Simulation summary

Formula  Space group  System  Method  Remark  Result
Sc3Ru3BP2  P-62m, #189  (10-10) surface, 5.6 Å thick layer  r2SCAN+SOC  -  vacuum work function 3.59 eV
Y2Au2In  P4/mbm, #127  neutral interstitial Y (Y_i), 30 atoms per supercell, pure elements as reference  GAM  doubtful: it includes the strain energy of another functional's geometry  energy of formation 1.13 eV
BaCu2InS4  I-42m, #121  -  DFT (r2SCAN)  -  a-axis lattice constant 6.541 Å; c 8.337 Å
MoRu4Co3  Cmm2, #35  substitutional Ta impurity at the Mo site (TaMo), substitution level 1/4  DFT (r2SCAN)  -  density of electronic states g(E) within roughly 0.4 eV on either side of the Fermi level 0.980 states/eV per atom; DOS spin polarization near EF -7.77 %; total spin magnetic moment of the cell 16.12 Bohr magnetons; largest single-site spin moment (m_max) 1.502 Bohr magnetons